First-principles data

DFT-r2SCAN predicts that orthorhombic Al1 Rh2 Zn1 in Pmma, no. 51 has a width of the photon-energy range with hyperbolic dispersion of 0.00 eV and a ⟨ε2^inter⟩ (800–2500 nm) of 19.
DFT-r2SCAN gives β-lithium iodate an avg. Bader charge (Li) of 0.91 e, an avg. Bader charge (I) of 2.69 e and an avg. Bader charge (O) of -1.20 e.
DFT-r2SCAN predicts that RuIr in Pmma has a stiffness matrix element C11 of 708 GPa, a stiffness matrix element C12 of 210 GPa, a stiffness matrix element C13 of 209 GPa, a stiffness matrix element C22 of 652 GPa, a stiffness matrix element C23 of 209 GPa and a stiffness matrix element C33 of 642 GPa.
DFT-r2SCAN gives orthorhombic potassium in Cmcm, no. 63 an ε2 at 0.5 eV excluding the intraband (Drude) term of 0.00, an ε2 at 0.75 eV excluding the intraband (Drude) term of 0.00, an ε2 at 1 eV excluding the intraband (Drude) term of 0.01, an ε2 at 1.25 eV excluding the intraband (Drude) term of 0.02, an ε2 at 1.5 eV excluding the intraband (Drude) term of 0.03 and an ε2 at 2 eV excluding the intraband (Drude) term of 0.04.
r²SCAN+rVV10 gives orthorhombic In1 Se5 Sn1 Sr2 in Cmc21, no. 36 a density of states at the Fermi level with spin-orbit coupling of 0.42 per eV per atom.
DFT-r2SCAN gives orthorhombic B4 Mn1 Mo1 W2 in Pmm2, no. 25 a magnitude of e²qQ/h at the Mn site of 12.5 MHz and a highest NQR transition frequency for Mn of 3.75 MHz.
DFT-r2SCAN gives PtAgIn4 in P4/mmm a width of the photon-energy range with hyperbolic dispersion of 0.00 eV and a ⟨ε2^inter⟩ (800–2500 nm) of 26.
DFT-r2SCAN predicts that orthorhombic Sr1 Y5 in Amm2, no. 38 has a density of states at the Fermi level of 0.93 per eV per atom.
DFT-r2SCAN gives tetragonal Hf2 In1 Ta1 in P4/mmm, no. 123 a number of electrons in occupied 5p states per In atom of 2.4 and a mean energy of the filled indium 5p states measured from the Fermi level of -2.54 eV.
DFT-r2SCAN gives YBiO3 in C2/c an energy separation between the two highest valence bands of 0.00 eV.
DFT-r2SCAN gives orthorhombic Au2 Cu3 in Immm, no. 71 a calculated energy band gap of 0.00 eV.
DFT-r2SCAN predicts that orthorhombic Cu1 Rb1 S3 Sc1 in Cmcm, no. 63 has a main component Vzz of the EFG tensor at Rb of 4.16 ×10²¹ V/m², an asymmetry parameter of the electric field gradient at Rb of 0.23, a magnitude of e²qQ/h at the Rb site of 13.4 MHz, a highest NQR transition frequency for Rb of 6.78 MHz, a main component Vzz of the EFG tensor at Cu of 4.11 ×10²¹ V/m² and an asymmetry parameter of the electric field gradient at Cu of 0.12.
DFT-r2SCAN gives rhombohedral Au1 Pt1 Rh2 Sc4 in R-3m, no. 166 a Sc 3d PDOS at EF (states/eV/Sc atom) of 0.47, a Rh 4d PDOS at EF (states/eV/Rh atom) of 0.40, a Pt 5d PDOS at EF (states/eV/Pt atom) of 0.19 and an Au 5d PDOS at EF (states/eV/Au atom) of 0.14.
DFT-HSE06 gives LaTa4N6 in Cmcm a calculated energy band gap of 0.00 eV.
DFT-r2SCAN gives tetragonal Al5 Cu1 Ni4 in P4/mmm, no. 123 an optical absorption per unit volume of a small spherical particle in water between 400 and 700 nm of 19 μm²/μm³ and an optical absorption per unit volume of a small spherical particle in water between 700 and 1350 nm of 9.3 μm²/μm³.
r²SCAN+rVV10 predicts that hexagonal In1 Te3 W3 in P63/m, no. 176 has an avg. Bader charge (In) of 0.58 e, an avg. Bader charge (W) of 0.46 e and an avg. Bader charge (Te) of -0.65 e.
DFT-HSE06 predicts that Ca4NBr5 in C2/m has a calculated energy band gap of 3.79 eV.
r²SCAN+rVV10 shifted to the HSE06 gap predicts that Cs3BS3 in P21/c has a direct absorption onset at α = 1 μm⁻¹ of 3.75 eV, a calculated onset energy in excess of the band gap Eg of 0.24 eV, a direct absorption onset at α = 10 μm⁻¹ of 4.48 eV, a direct contribution to the absorption coefficient at 589 nm of 0.00 per μm and a limiting efficiency of a 0.5-micrometre-thick solar cell based on the direct absorption spectrum of 0.6 %.
DFT-r2SCAN gives BaCu2Al in P63/mmc an ε′(633 nm) of -10 and an ε2 at 633 nm of 10.
DFT-r2SCAN gives monoclinic Ge1 Hf1 Na2 Se4 in P2/m, no. 10 an avg. Bader charge (Na) of 0.86 e, an avg. Bader charge (Hf) of 2.10 e, an avg. Bader charge (Ge) of 0.80 e and an avg. Bader charge (Se) of -1.15 e.
DFT-r2SCAN predicts that CrTiVSe4 in Cm has a stiffness matrix element C44 of 50.3 GPa, a stiffness matrix element C55 of 43.7 GPa, a stiffness matrix element C66 of 47.3 GPa, a stiffness matrix element C15 of -10.7 GPa, a stiffness matrix element C25 of 3.3 GPa and a stiffness matrix element C35 of 9.0 GPa.
r²SCAN+rVV10 predicts that monoclinic C6H18N2O6P2 in P21/c, no. 14 has a hole effective mass at 2° from [101] of 6.9 m0, a hole effective mass at 15° from [10−1] of 12 m0 and a hole effective mass along the b axis of 15 m0.
DFT-HSE06 predicts that orthorhombic Cd1 F6 Tl1 V1 in Imma, no. 74 has a calculated energy band gap of 3.65 eV.
DFT-r2SCAN gives hexagonal Ba3 Gd1 O9 Re2 in P63/mmc, no. 194 an absolute local spin moment on Gd including SOC of 6.77 μ_B and an absolute local spin moment on Re including SOC of 0.73 μ_B.
DFT-r2SCAN predicts that Sr2AuIn8 in P4/mmm has an ε2 at 0.5 eV excluding the intraband (Drude) term of 98, an ε2 at 0.75 eV excluding the intraband (Drude) term of 92, an ε2 at 1 eV excluding the intraband (Drude) term of 52, an ε2 at 1.25 eV excluding the intraband (Drude) term of 44, an ε2 at 1.5 eV excluding the intraband (Drude) term of 36 and an ε2 at 2 eV excluding the intraband (Drude) term of 17.
r²SCAN + SOC gives tetragonal Al1 C1 Mn1 Sc2 in P4/mmm, no. 123 a magnetocrystalline anisotropy constant of -0.35 MJ/m³ and a magnetic anisotropy ΔE of -0.17 meV per magnetic atom.
DFT-r2SCAN predicts that monoclinic Ag1 Au6 Ba2 Bi1 in C2/m, no. 12 has a mean atomic volume of 26.7 A^3/atom.
r²SCAN+rVV10 predicts that rhombohedral Ce1 K4 S8 Sm3 in R-3m, no. 166 has an E_above_hull of 1 meV per atom, a density ρ of 3.87 g/cm^3 and a total magnetic moment without the Sm 4f contribution of 1 μB per formula unit.
DFT-r2SCAN predicts that tetragonal Ir2 Pd1 Ti3 in P4/mmm, no. 123 has a reflectivity (450 nm) of 51 %, a reflectivity (550 nm) of 52 %, a reflectivity (633 nm) of 50 % and a reflectivity (650 nm) of 51 %.
r²SCAN + SOC gives orthorhombic Cl1 F2 Rb3 in Immm, no. 71 an energy separation of the spin-split valence bands of 0.00 meV, a valence-band spin-splitting constant of 0.00 eV Å, a spin-splitting energy ΔE (CB) of 0.00 meV and a k-linear conduction-band spin-splitting coefficient of 0.00 eV Å.
DFT-r2SCAN predicts that Rb2Zn3(P2O7)2 in P21 has a band gap pressure coefficient of 60.9 meV/GPa, a calculated change in band gap per unit volumetric strain of -2.36 eV, a calculated volume deformation potential of the minimum direct band gap of -2.78 eV and a bulk modulus of elasticity of 38.8 GPa.
DFT-r2SCAN gives tetragonal ordered Mg2.5Zn0.5Ag2 in P4/mmm, no. 123 a dNN(Mg–Zn) of 2.84 angstrom and a dNN(Mg–Ag) of 2.85 angstrom.